Formula  Symmetry  Method  Result
UTl4Se4  #12  r2SCAN+rVV10  site moments (U) 2.00 μB
CrHfGe  #189  r²SCAN  site moments (Hf) -0.27 μB; site moments (Cr) 2.40 μB
Fe2BaTlCl8  #12  r2SCAN+U+rVV10  site moments (Fe) 3.71 μB
Rh2FeB  #62  r²SCAN  site moments (Fe) 3.27 μB; site moments (Rh) 0.51 μB; site moments (B) -0.05 μB
Eu2Sr2As2O  #139  r2SCAN+rVV10  site moments (Eu) 6.60 μB; site moments (As) -0.06 μB; site moments (O) -0.08 μB
NpY3S4  #166  r²SCAN  site moments (Np) 3.74 μB
RuMnP  #189  r²SCAN  site moments (Mn) 3.75 μB; site moments (Ru) 0.26 μB
CoSrKCl5  #15  r2SCAN+U+rVV10  site moments (Co) 2.60 μB
Ga3Mn2  #164  r²SCAN  site moments (Mn) 3.38 μB
Ag6(PF6)F6  R-3  r²SCAN  site moments (Ag) 0.11 μB
CaLa2Mg5  I4/mmm  r²SCAN  site moments (La) 0.10 μB
Ga4CoSc5  #123  r²SCAN  site moments (Co) 1.49 μB